formula & space group & theory & calculated smallest direct gap [eV] \\
\hline
Al$_2$AsP & No. 115 & DFT (PBE) & 1.491 \\